Calculated properties

Formula  System  Functional  Remark  log10 of the Mo(110)/SiO2 uptake rate ratio at 150 °C
bare Mo(110) vs. a-SiO2 (4.1 OH/nm²)  initial uptake of bis(tert-butylimido)bis(dimethylamido)molybdenum after the inhibitor (dimethylamino)trimethylsilane (100 Pa; a full layer wherever it stays), precursor at 10 Pa  transition-state theory on rev-vdW-DF2//r²SCAN+rVV10 (no better than guessing on published processes)  this method missed its lab check on sticking probabilities; first steps on ideal surfaces, not a film's selectivity; one patch of a glass that a learned potential made; the slab has a lower form; this approach missed its lab check on selectivity; uptake on Mo(110) may be too low; uptake on SiO2 is rough  18.4